Simulation summary

GdCo$_{5}$ (P6/mmm) by r2SCAN -> plasma frequency 4.14 eV, rms Fermi velocity 3.23 ×10⁵ m/s, resistivity times mean free path 12.0 ×10⁻¹⁶ Ω m², lowest plasma frequency 4.01 eV, highest plasma frequency 4.39 eV, resistivity times mean free path along best axis 12.0 ×10⁻¹⁶ Ω m²
FeRuAl2 (I4/mmm) by r2SCAN -> plasma frequency 4.03 eV, rms Fermi velocity 3.46 ×10⁵ m/s, resistivity times mean free path 12.1 ×10⁻¹⁶ Ω m², lowest plasma frequency 2.29 eV, highest plasma frequency 4.66 eV, resistivity times mean free path along best axis 9.08 ×10⁻¹⁶ Ω m²
Y3Zn2In (P4/mmm) by r2SCAN -> plasma frequency 3.31 eV, rms Fermi velocity 3.94 ×10⁵ m/s, resistivity times mean free path 20.2 ×10⁻¹⁶ Ω m², lowest plasma frequency 2.70 eV, highest plasma frequency 3.57 eV, resistivity times mean free path along best axis 17.9 ×10⁻¹⁶ Ω m²
Hf$_{2}$Bi (I4/mmm) by r2SCAN -> plasma frequency 3.18 eV, rms Fermi velocity 3.86 ×10⁵ m/s, resistivity times mean free path 20.8 ×10⁻¹⁶ Ω m², lowest plasma frequency 2.91 eV, highest plasma frequency 3.66 eV, resistivity times mean free path along best axis 17.0 ×10⁻¹⁶ Ω m²
Ba4PtN (C2/m) by r2SCAN+rVV10 -> plasma frequency 1.74 eV, rms Fermi velocity 3.04 ×10⁵ m/s, resistivity times mean free path 52.7 ×10⁻¹⁶ Ω m², lowest plasma frequency 0.69 eV, highest plasma frequency 2.75 eV, resistivity times mean free path along best axis 22.1 ×10⁻¹⁶ Ω m²
Ba$_{6}$PdP$_{2}$ (C2/m) by r2SCAN+rVV10 -> plasma frequency 0.82 eV, rms Fermi velocity 2.02 ×10⁵ m/s, resistivity times mean free path 157 ×10⁻¹⁶ Ω m², lowest plasma frequency 0.41 eV, highest plasma frequency 0.97 eV, resistivity times mean free path along best axis 108 ×10⁻¹⁶ Ω m²
CoPd$_{3}$Cu$_{2}$ (P4/mmm) by r2SCAN -> plasma frequency 4.43 eV, rms Fermi velocity 4.15 ×10⁵ m/s, resistivity times mean free path 12.3 ×10⁻¹⁶ Ω m², lowest plasma frequency 2.79 eV, highest plasma frequency 5.06 eV, resistivity times mean free path along best axis 9.57 ×10⁻¹⁶ Ω m²
La$_{3}$AgO (Cmcm) by r2SCAN+rVV10 -> plasma frequency 1.77 eV, rms Fermi velocity 2.26 ×10⁵ m/s, resistivity times mean free path 39.2 ×10⁻¹⁶ Ω m², lowest plasma frequency 1.54 eV, highest plasma frequency 2.13 eV, resistivity times mean free path along best axis 26.3 ×10⁻¹⁶ Ω m²
Ba$_{3}$PtN (P2$_{1}$/m) by r2SCAN+rVV10 -> plasma frequency 0.49 eV, rms Fermi velocity 1.96 ×10⁵ m/s, resistivity times mean free path 449 ×10⁻¹⁶ Ω m², lowest plasma frequency 0.32 eV, highest plasma frequency 0.68 eV, resistivity times mean free path along best axis 257 ×10⁻¹⁶ Ω m²
Ba$_{2}$Mg$_{3}$Zn$_{2}$ (C2/m) by r2SCAN -> plasma frequency 3.66 eV, rms Fermi velocity 4.88 ×10⁵ m/s, resistivity times mean free path 20.5 ×10⁻¹⁶ Ω m², lowest plasma frequency 2.59 eV, highest plasma frequency 4.54 eV, resistivity times mean free path along best axis 14.5 ×10⁻¹⁶ Ω m²
BaMg2IrAl (P4/mmm) by r2SCAN -> plasma frequency 3.00 eV, rms Fermi velocity 5.45 ×10⁵ m/s, resistivity times mean free path 33.2 ×10⁻¹⁶ Ω m², lowest plasma frequency 2.61 eV, highest plasma frequency 3.66 eV, resistivity times mean free path along best axis 20.3 ×10⁻¹⁶ Ω m²
Ti$_{5}$CrMn$_{4}$ (P4/mmm) by r2SCAN -> plasma frequency 3.40 eV, rms Fermi velocity 2.96 ×10⁵ m/s, resistivity times mean free path 13.9 ×10⁻¹⁶ Ω m², lowest plasma frequency 2.31 eV, highest plasma frequency 3.84 eV, resistivity times mean free path along best axis 10.8 ×10⁻¹⁶ Ω m²
Ba$_{4}$PdN (C2/m) by r2SCAN+rVV10 -> plasma frequency 1.79 eV, rms Fermi velocity 3.29 ×10⁵ m/s, resistivity times mean free path 52.0 ×10⁻¹⁶ Ω m², lowest plasma frequency 0.68 eV, highest plasma frequency 2.84 eV, resistivity times mean free path along best axis 21.3 ×10⁻¹⁶ Ω m²
MgHfIrIn (P4mm) by r2SCAN -> plasma frequency 1.99 eV, rms Fermi velocity 3.90 ×10⁵ m/s, resistivity times mean free path 57.9 ×10⁻¹⁶ Ω m², lowest plasma frequency 1.66 eV, highest plasma frequency 2.53 eV, resistivity times mean free path along best axis 44.4 ×10⁻¹⁶ Ω m²
Ba$_{4}$As$_{2}$Cl (R$\bar{3}$m) by r2SCAN+rVV10 -> plasma frequency 0.36 eV, rms Fermi velocity 1.45 ×10⁵ m/s, resistivity times mean free path 656 ×10⁻¹⁶ Ω m², lowest plasma frequency 0.11 eV, highest plasma frequency 0.43 eV, resistivity times mean free path along best axis 467 ×10⁻¹⁶ Ω m²
Mn$_{3}$As (I4/mmm) by r2SCAN -> plasma frequency 4.26 eV, rms Fermi velocity 4.30 ×10⁵ m/s, resistivity times mean free path 12.6 ×10⁻¹⁶ Ω m², lowest plasma frequency 3.94 eV, highest plasma frequency 4.83 eV, resistivity times mean free path along best axis 11.2 ×10⁻¹⁶ Ω m²
BaSrMgPd (R3m) by r2SCAN+rVV10 -> plasma frequency 2.41 eV, rms Fermi velocity 4.37 ×10⁵ m/s, resistivity times mean free path 41.2 ×10⁻¹⁶ Ω m², lowest plasma frequency 1.24 eV, highest plasma frequency 2.82 eV, resistivity times mean free path along best axis 31.9 ×10⁻¹⁶ Ω m²
(O2)RhF5 (C2/m) by r2SCAN+rVV10 -> plasma frequency 0.97 eV, rms Fermi velocity 0.78 ×10⁵ m/s, resistivity times mean free path 43.0 ×10⁻¹⁶ Ω m², lowest plasma frequency 0.59 eV, highest plasma frequency 1.36 eV, resistivity times mean free path along best axis 24.5 ×10⁻¹⁶ Ω m²
Ba$_{2}$CuGa (Cm) by r2SCAN+rVV10 -> plasma frequency 2.29 eV, rms Fermi velocity 3.57 ×10⁵ m/s, resistivity times mean free path 40.3 ×10⁻¹⁶ Ω m², lowest plasma frequency 1.05 eV, highest plasma frequency 2.82 eV, resistivity times mean free path along best axis 26.8 ×10⁻¹⁶ Ω m²
Y$_{4}$ZnGe$_{3}$ (Pmm2) by r2SCAN -> plasma frequency 2.36 eV, rms Fermi velocity 3.16 ×10⁵ m/s, resistivity times mean free path 30.3 ×10⁻¹⁶ Ω m², lowest plasma frequency 0.74 eV, highest plasma frequency 3.50 eV, resistivity times mean free path along best axis 14.1 ×10⁻¹⁶ Ω m²
Sr4MgZn2 (R-3m) by r2SCAN -> plasma frequency 1.74 eV, rms Fermi velocity 2.58 ×10⁵ m/s, resistivity times mean free path 47.2 ×10⁻¹⁶ Ω m², lowest plasma frequency 1.65 eV, highest plasma frequency 1.90 eV, resistivity times mean free path along best axis 42.3 ×10⁻¹⁶ Ω m²
NiPd5 (R32) by r2SCAN -> plasma frequency 4.75 eV, rms Fermi velocity 3.44 ×10⁵ m/s, resistivity times mean free path 10.1 ×10⁻¹⁶ Ω m², lowest plasma frequency 4.46 eV, highest plasma frequency 4.88 eV, resistivity times mean free path along best axis 9.63 ×10⁻¹⁶ Ω m²
Ba$_{4}$PtCuZn$_{2}$ (Amm2) by r2SCAN+rVV10 -> plasma frequency 1.98 eV, rms Fermi velocity 2.64 ×10⁵ m/s, resistivity times mean free path 37.9 ×10⁻¹⁶ Ω m², lowest plasma frequency 1.37 eV, highest plasma frequency 2.33 eV, resistivity times mean free path along best axis 29.1 ×10⁻¹⁶ Ω m²
Ca$_{4}$RhSn (C2/c) by r2SCAN -> plasma frequency 1.55 eV, rms Fermi velocity 2.68 ×10⁵ m/s, resistivity times mean free path 60.8 ×10⁻¹⁶ Ω m², lowest plasma frequency 1.25 eV, highest plasma frequency 1.90 eV, resistivity times mean free path along best axis 47.3 ×10⁻¹⁶ Ω m²